DFT results

Task: estimate the RPBE//rev-vdW-DF2 result for the dissociation of adsorbed CH3CHO into adsorbed CH2CHO and H on Mo(110).
Answer: activation barrier from the adsorbed reactant 0.45 eV and energy of the transition state relative to the gas-phase reactant -0.69 eV

Task: estimate the optB88-vdW//rev-vdW-DF2 result for the dissociation of adsorbed RuO2 into adsorbed RuO and O on Ru(0001) (remark: the same calculation in rev-vdW-DF2 missed its lab check).
Answer: activation barrier from the adsorbed reactant 0.20 eV and energy of the transition state relative to the gas-phase reactant -4.76 eV

Q: What does r2SCAN+rVV10//rev-vdW-DF2 give for the reaction Ir(EtCp)(chd)* → Ir(cyclo[C(CHCH3)CHCHCHCH])(chd)* + H* on Ir(211) (chd: 1,3-cyclohexadiene) (remark: the same calculation in rev-vdW-DF2 missed its lab check; the saddle is mainly another motion than the bond's breaking)?
A: The activation barrier from the adsorbed reactant is 0.26 eV and the energy of the transition state relative to the gas-phase reactant is -5.43 eV.

Task: estimate the RPBE//rev-vdW-DF2 result for the reaction Rh(cyclo[CH2CH2CHCHCH2CHCHCH])(acac)* → Rh(acac)* + cyclo[CH2CH2CHCHCH2CHCHCH]* on Rh(211) (acac: acetylacetonate).
Answer: activation barrier from the adsorbed reactant 0.46 eV

Task: estimate the optB88-vdW//rev-vdW-DF2 result for chlorine transfer from adsorbed Si2Cl6 to the Si-terminated TiSi(210) surface (b < c < a setting) to form adsorbed SiCl2SiCl3 (remark: the same calculation in rev-vdW-DF2 missed its lab check; DFT didn't follow the whole path; the saddle is mainly another motion than the bond's breaking).
Answer: activation barrier from the adsorbed reactant 0.10 eV and energy of the transition state relative to the gas-phase reactant -1.01 eV